r2SCAN + transition-state theory run on oxygen vacancy (V_O) in amorphous indium gallium zinc oxide with In:Ga:Zn = 1:3:2, mean over samples (remark: a learned potential made the glass; not checked against measurements) finished: defect diffusivity at 100 °C in charge state +2, as log10(D in cm²/s) = -21.8, defect diffusivity at 200 °C in charge state +2, as log10(D in cm²/s) = -17.6, defect diffusivity at 300 °C in charge state +2, as log10(D in cm²/s) = -14.8, defect diffusivity at 400 °C in charge state +2, as log10(D in cm²/s) = -12.8
HISS + transition-state theory with r2SCAN prefactors run on an O vacancy in amorphous In-Ga oxide (In:Ga = 1:1), mean over samples (remark: a learned potential made the glass; not checked against measurements) finished: lg(D / cm² s⁻¹) at 100 °C, Fermi level at E_C, with trapping at charge 0 = -25.4, lg(D / cm² s⁻¹) at 200 °C, Fermi level at E_C, with trapping at charge 0 = -20.3, lg(D / cm² s⁻¹) at 300 °C, Fermi level at E_C, with trapping at charge 0 = -16.9, lg(D / cm² s⁻¹) at 400 °C, Fermi level at E_C, with trapping at charge 0 = -14.6
r2SCAN + transition-state theory run on oxygen vacancy (V_O) in amorphous indium gallium zinc oxide with In:Ga:Zn = 4:2:3, sample #2, 168 atoms (remark: a learned potential made the glass; not checked against measurements) finished: defect diffusivity at 100 °C in charge state +2, as log10(D in cm²/s) = -15.1, defect diffusivity at 200 °C in charge state +2, as log10(D in cm²/s) = -12.1, defect diffusivity at 300 °C in charge state +2, as log10(D in cm²/s) = -10.2, defect diffusivity at 400 °C in charge state +2, as log10(D in cm²/s) = -8.9
HSE06 (relaxed in HSE06) + transition-state theory with r2SCAN prefactors run on oxygen vacancy (V_O) in amorphous gallium zinc oxide with Ga:Zn = 1:5, sample #2, 150 atoms (remark: a learned potential made the glass; not checked against measurements) finished: defect diffusivity at 100 °C in charge state +2, as log10(D in cm²/s) = -24.4, defect diffusivity at 200 °C in charge state +2, as log10(D in cm²/s) = -19.4, defect diffusivity at 300 °C in charge state +2, as log10(D in cm²/s) = -16.2, defect diffusivity at 400 °C in charge state +2, as log10(D in cm²/s) = -13.9